Lu₂NiSn₆ (Cmmm, orthorhombic) by r2SCAN meta-GGA → crystal density 8.79 g/cc, formation energy with respect to competing phases 95 meV atom⁻¹, E_coh 3.95 eV/atom, density of states at the Fermi level 0.36 per eV per atom
Li4LaAsI4 (I4/mmm) by r2SCAN+rVV10 → crystal density 4.01 g/cc, formation energy with respect to competing phases 205 meV atom⁻¹, E_coh 3.21 eV/atom
YPt2In (P63/mmc) by r2SCAN meta-GGA → crystal density 12.22 g/cc, formation energy with respect to competing phases -26 meV atom⁻¹, E_coh 5.54 eV/atom, density of states at the Fermi level 0.56 per eV per atom
Y3SeI2 (R-3m) by r2SCAN+rVV10 → crystal density 6.04 g/cc, formation energy with respect to competing phases 200 meV atom⁻¹, E_coh 4.37 eV/atom, density of states at the Fermi level 0.68 per eV per atom
chalcopyrite NaPN2 (I-42d) by r2SCAN+rVV10 → crystal density 3.20 g/cc, formation energy with respect to competing phases -227 meV atom⁻¹, E_coh 4.42 eV/atom
Ge₂SmZn₂ (I4/mmm, tetragonal) by r2SCAN meta-GGA → crystal density 7.47 g/cc, formation energy with respect to competing phases 71 meV atom⁻¹, density of states at the Fermi level 0.35 per eV per atom
AsSiV (I4mm, tetragonal) by r2SCAN meta-GGA → crystal density 6.29 g/cc, formation energy with respect to competing phases 217 meV atom⁻¹, E_coh 4.33 eV/atom, density of states at the Fermi level 0.32 per eV per atom
Be₂P₂Sc₂Y (R3̄m, rhombohedral) by r2SCAN meta-GGA → crystal density 3.54 g/cc, E_coh 4.86 eV/atom, density of states at the Fermi level 0.291 per eV per atom
ordered ReSe₀.₇₅S₁.₂₅ (P1, triclinic) by r2SCAN+rVV10 → crystal density 8.13 g/cc, formation energy with respect to competing phases 5 meV atom⁻¹, E_coh 5.22 eV/atom
CsSn₂Te₄Tl (I222, orthorhombic) by r2SCAN+rVV10 → crystal density 6.10 g/cc, formation energy with respect to competing phases 46 meV atom⁻¹, E_coh 2.99 eV/atom
Al₂PbS₄ (I422, tetragonal) by r2SCAN+rVV10 → crystal density 4.04 g/cc, formation energy with respect to competing phases 31 meV atom⁻¹, E_coh 4.37 eV/atom; vs experiment: Al2PbS4 (tetragonal): density 4.08 g/cm³ (X-ray density)
cubic O₂Sn (Pa3̄, cubic) by r2SCAN meta-GGA → crystal density 7.54 g/cc, formation energy with respect to competing phases 99 meV atom⁻¹, E_coh 4.75 eV/atom; vs experiment: O2Sn (P42/mnm): cohesive energy 1381.1 kJ/mol (atomisation enthalpy at 298 K); O2Sn (tetragonal, P42/mnm): density 6950 kg/m³ (293 K)